When Y diffusing by the vacancy mechanism in RuSi (Pm-3m) (Ru sublattice, paired with V_Ru, rich limits at the elemental references or the onset of spontaneous vacancy formation, other compounds not considered) is calculated with DFT (r2SCAN) (remark: this method missed its lab check; may not be converged with the cell's size; an upper bound; diffusion in real samples may be far faster), the Ru-rich activation energy for diffusion via equilibrium vacancies is 3.47 eV and the Si-rich activation energy for diffusion via equilibrium vacancies is 3.20 eV.

When Mo diffusing by the vacancy mechanism in OsAl (Pm-3m) (initial Mo substitution on the Os sublattice with an Os vacancy, most stable pair places Mo on an Al site, chemical-potential bounds set by the pure elements or zero vacancy formation energy, no other compounds considered) is calculated with optB86b-vdW on r²SCAN geometries (remark: the same calculation in r2SCAN missed its lab check; an upper bound; diffusion in real samples may be far faster), the Os-rich activation energy for diffusion via equilibrium vacancies is 3.96 eV and the Al-rich activation energy for diffusion via equilibrium vacancies is 3.22 eV.

We ran PBEsol on r²SCAN geometries on Y diffusing by the vacancy mechanism in Ru<sub>2</sub>Al<sub>3</sub> (I4/mmm) (Ru sublattice, paired with V_Ru, rich limits at the elemental references or the onset of spontaneous vacancy formation, other compounds not considered) (remark: the same calculation in r2SCAN missed its lab check; an upper bound; diffusion in real samples may be far faster) and found that its Ru-rich activation energy for diffusion via equilibrium vacancies is 4.88 eV and its Al-rich activation energy for diffusion via equilibrium vacancies is 3.20 eV.

When Cd diffusing by the vacancy mechanism in ScAl (Pm-3m) (Sc sublattice, paired with V_Sc, rich limits at the elemental references or the onset of spontaneous vacancy formation, other compounds not considered) is calculated with RPBE on r²SCAN geometries (remark: the same calculation in r2SCAN missed its lab check; the whole cell distorts, so it may depend on the cell's size; an upper bound; diffusion in real samples may be far faster), the Sc-rich activation energy for diffusion via equilibrium vacancies is 2.23 eV and the Al-rich activation energy for diffusion via equilibrium vacancies is 1.36 eV.

When Be diffusing by the vacancy mechanism in TiSi<sub>2</sub> (Fddd) (Si-site species + V_Si pair, cell setting a < b < c, chemical-potential range cut off by elemental precipitation or spontaneous vacancies, stability against other compounds not imposed) is calculated with optB86b-vdW on r²SCAN geometries (remark: the same calculation in r2SCAN missed its lab check; diffusion in real samples may be far faster), the Ti-rich activation energy for diffusion via equilibrium vacancies is 2.36 eV and the Si-rich activation energy for diffusion via equilibrium vacancies is 3.19 eV.

When Ca migration by the vacancy mechanism in Ti2AlN (P63/mmc) (on Al's site, paired with a vacancy of Al) is calculated with RPBE on r²SCAN geometries (remark: the same calculation in r2SCAN missed its lab check; diffusion in real samples may be far faster), the diffusion activation energy at the equilibrium vacancy concentration, bulk Al reference is 3.46 eV.

We ran PBEsol on r²SCAN geometries on Sc diffusing by the vacancy mechanism in NiAl (Pm-3m) (Ni sublattice, paired with V_Ni, rich limits at the elemental references or the onset of spontaneous vacancy formation, other compounds not considered) (remark: the same calculation in r2SCAN missed its lab check; an upper bound; diffusion in real samples may be far faster) and found that its Ni-rich activation energy for diffusion via equilibrium vacancies is 3.62 eV and its Al-rich activation energy for diffusion via equilibrium vacancies is 2.50 eV.

When Si migration by the vacancy mechanism in Au (Fm-3m) (on Au's site, paired with a vacancy of Au) is calculated with optB86b-vdW on r²SCAN geometries (remark: the same calculation in r2SCAN missed its lab check on differences between solutes), the activation energy of diffusion with equilibrium vacancies is 0.56 eV and the E<sub>a</sub> for diffusion at constant c<sub>v</sub> is -0.05 eV.